DFT results

[HSE06] Mn₂Co₃Si (space group Cmmm, no. 65), (010) surface, 17.9 Å thick: DOS near E_F (about ±0.2 eV) = 0.323 states/eV per atom, near-E_F spin polarization = -2.12 %, largest atomic spin magnetic moment = 3.957 Bohr magnetons
[HSE06] Hf₂Ga₂Al (space group Fdd2, no. 43), (100) surface, 11.6 Å thick: DOS near E_F (about ±0.2 eV) = 0.404 states/eV per atom
[GGA-PBEsol] PtAg₂ (space group P3̄m1, no. 164): DOS near E_F (about ±0.2 eV) = 0.353 states/eV per atom, mean Fermi speed = 8.934 10⁵ m/s
[optB86b-vdW] TiGe (space group Cmcm, no. 63), (001) surface, 16.5 Å thick: DOS near E_F (about ±0.2 eV) = 0.577 states/eV per atom
[LDA] RuIr₂Co₂, thin (0001)-oriented layer, thickness t ≈ 10 Å (ordered-cell indices), Cu substitution at the outermost Ir sites: DOS near E_F (about ±0.2 eV) = 1.110 states/eV per atom, near-E_F spin polarization = -34.67 %, largest atomic spin magnetic moment = 1.011 Bohr magnetons
[GGA-PBEsol] CaFeC, (100) film, about 12 Å thick (on the ordered crystal's own axes), with Y for the outermost Ca: DOS near E_F (about ±0.2 eV) = 0.701 states/eV per atom
[GGA-PBEsol] Sr₃Co₂O₄Cl₂ (space group I4/mmm, no. 139), (101) surface, 3.8 Å thick: DOS near E_F (about ±0.2 eV) = 0.745 states/eV per atom, near-E_F spin polarization = -97.16 %, largest atomic spin magnetic moment = 2.267 Bohr magnetons
[HSE03] LaAuSn (space group P6₃mc, no. 186): DOS near E_F (about ±0.2 eV) = 0.192 states/eV per atom
[HSE06] CrB-type YGe: DOS near E_F (about ±0.2 eV) = 0.384 states/eV per atom, mean Fermi speed = 6.052 10⁵ m/s
[HSE06] Zr₂NbRh (space group P4/mmm, no. 123): DOS near E_F (about ±0.2 eV) = 0.828 states/eV per atom, mean Fermi speed = 4.097 10⁵ m/s
[r²SCAN] Pd₃InSn (space group C2/m, no. 12), (100) surface, 9.7 Å thick (remark: doubtful): DOS near E_F (about ±0.2 eV) = 0.404 states/eV per atom
[GGA-PBEsol] Ti6ZnTe2 (space group P-62m): DOS near E_F (about ±0.2 eV) = 0.847 states/eV per atom, G_Hill = 52.03 GPa, VRH-averaged elastic modulus E = 136.9 GPa, second-order elastic constant C11 = 204.9 GPa, second-order elastic constant C12 = 107.4 GPa, second-order elastic constant C13 = 83.00 GPa
[vdW-DF-cx] Ca₃Ag₂ (space group P4/mbm, no. 127), (100) surface, 8.0 Å thick (remark: doubtful): DOS near E_F (about ±0.2 eV) = 0.869 states/eV per atom
[GGA-PBEsol] IrNi₅Zn₄ (space group P4/mmm, no. 123), (110) surface, 5.6 Å thick: DOS near E_F (about ±0.2 eV) = 0.839 states/eV per atom
[r²SCAN] FeCo2Ni (space group R3m), (11-20) surface, 6.2 Å film: DOS near E_F (about ±0.2 eV) = 0.795 states/eV per atom, near-E_F spin polarization = -68.89 %, largest atomic spin magnetic moment = 3.253 Bohr magnetons
[r²SCAN] CaZn₂GaAl (space group Imm2, no. 44), (100) surface, 6.1 Å thick: DOS near E_F (about ±0.2 eV) = 0.524 states/eV per atom